DFT results

r²SCAN+U run on Ni3VO8As (space group #12) finished: E_hull = 0.0 meV per atom, D_calc = 5.18 g/cm³
DFT-r2SCAN run on Ca4HoO(BO3)3 (space group Cm) finished: ⟨q_Bader⟩(Ca) = 1.61 e, ⟨q_Bader⟩(Ho) = 2.23 e, ⟨q_Bader⟩(B) = 2.40 e, ⟨q_Bader⟩(O) = -1.59 e
DFT-r2SCAN run on In8AgMg2 (space group #123) finished: N(E_F) = 0.40 per eV per atom
DFT-r2SCAN run on MgAgF6 (space group #163) finished: number of electrons in occupied 4d states per Ag atom = 8.6, VBM-referenced center of mass of the occupied Ag 4d partial DOS = -4.79 eV, number of electrons in occupied 2p states per F atom = 5.6, VBM-referenced center of mass of the occupied F 2p partial DOS = -2.46 eV
r²SCAN+rVV10 run on Cs2Au2SnS4 (space group Fddd) finished: number of electrons in occupied 5p states per Sn atom = 2.1, number of electrons in occupied 3p states per S atom = 4.8, VBM-referenced center of mass of the occupied S 3p partial DOS = -2.05 eV
r²SCAN+rVV10 run on CrMo2Te4Se2 (space group R3m) finished: ⟨q_Bader⟩(Cr) = 1.17 e, ⟨q_Bader⟩(Mo) = 0.66 e, ⟨q_Bader⟩(Te) = -0.30 e, ⟨q_Bader⟩(Se) = -0.63 e
r²SCAN+rVV10 run on Tl6SeS2 (space group C2/m) finished: average volume per atom = 31 Å^3/atom
r²SCAN+rVV10 run on SrSb2 (space group P21/m) finished: CIELAB lightness = 74, color coordinate a* = 0.00, b* = -4, CIELAB chroma = 4